We ran r²SCAN on the (11-20) surface of BeCd4SSe4 [R3m] (8.2 Å film) and found that its ionization potential (IP) is 6.1 eV.
When an ultrathin sheet of CdPbS₄Sn₂ [Pm] (thickness of 2 layers) is calculated with r²SCAN+rVV10 (remark: doubtful), the ionization potential (IP) is 3.0 eV.
When monoclinic La₂MnNiO₆(010) (5.4 Å slab) is calculated with r²SCAN, the ionization potential (IP) is 5.2 eV.
When Cd₄PbTe₅(100) [Imm2] (9.2 Å slab) is calculated with HSE12, the ionization potential (IP) is 5.5 eV.
When BaSe₃(001) [Cmcm] (11.7 Å slab) is calculated with r²SCAN+D4, the ionization potential (IP) is 4.7 eV.
When Al₂Ga₃InN₆(101̄0) [P31m] (14.5 Å slab) is calculated with r²SCAN+rVV10, the ionization potential (IP) is 6.2 eV.
We ran r²SCAN+D3(BJ) on an ultrathin sheet of Mo₄S₈Se₂Ti [Cm] (1 layer thick) (remark: doubtful) and found that its ionization potential (IP) is 5.9 eV.
We ran optPBE-vdW on an ultrathin sheet of Cl₃LiZn [C2/m] (thickness of 2 layers) and found that its ionization potential (IP) is 8.0 eV.
We ran vdW-DF-C09 on ordered Cd₀.₈Zn₀.₂O(112̄0) [R3m] (7.0 Å slab) and found that its ionization potential (IP) is 5.7 eV.
We ran HSE06 on AsGa₄InP₄(112̄0) [R3m] (7.9 Å slab) and found that its ionization potential (IP) is 5.7 eV.
When ordered Cd₀.₄Zn₀.₆S(100) [C2] (4.4 Å slab) is calculated with HSE06, the ionization potential (IP) is 6.8 eV.
We ran r²SCAN on hollandite-type MnO₂(110) (6.9 Å slab) (remark: not the ground state) and found that its ionization potential (IP) is 7.3 eV.
When Cl₅Cs₄Tl(110) [I4] (7.6 Å slab) is calculated with r²SCAN, the ionization potential (IP) is 5.2 eV.
We ran optB86b-vdW on an ultrathin sheet of RhS₃Sb and found that its ionization potential (IP) is 5.2 eV.
When an ultrathin sheet of CrInS₃ [Cmc2₁] (1 layer thick) is calculated with HSE06, the ionization potential (IP) is 6.9 eV.
We ran PBEsol on Cl replacing Br (Cl_Br) in a sheet of Br₂S₂Zr (3.57% Cl doping) (remark: doubtful: the result may have an error that comes from the set-up or the analysis) and found that its ionization potential (IP) is 6.1 eV.